Within r2SCAN, Ba16GdSc14AlO40 (Pm) is found to have a modulus of rigidity of 53 GPa and a Young's modulus E of 136 GPa.
Within r2SCAN, CuMn2O4 (I41/amd) is found to have a mass density of 5.50 g/cc, a decomposition energy (negative if stable) of 28 meV per atom, a crystal binding energy relative to isolated atoms of 4.81 eV/atom and an electronic DOS g(E_F) of 0.47 per eV per atom. In experiments on CuMn2O4 (Fd-3m), the density is 5270 kg/m³.
Within PBEsol, Ca2HfO4 (Pmc2_1) (compare: mixture) is found to have a GGA-PBEsol atomic volume of 13.62 Å³ per atom and an E_form at the PBEsol level of -3.271 eV/atom.
Within an optimally tuned hybrid with spin-orbit coupling, Ca2As2O7 (C2/c) is found to have a calculated electronic band gap of 7.3 eV.
Within r2SCAN, Fe4AlSi (P3m1) is found to have a cell volume per atom of 12 Å³ per atom.
The (001) surface of Ge9Se16F4 (I-4) was studied in band alignment in G0W0 (on r2SCAN's bands), where its ionisation energy of the most stable surface (G₀W₀) equals 8.27 eV and its EA (G0W0) equals 5.31 eV.
LiGeO2F (Pnma) was studied in r2SCAN+rVV10, where its E_f equals -2.4 eV/atom.
Within HSE06, TlGeAsO6 (P321) is found to have a calculated direct band gap of 2.36 eV and a calculated band gap including spin-orbit coupling of 2.32 eV.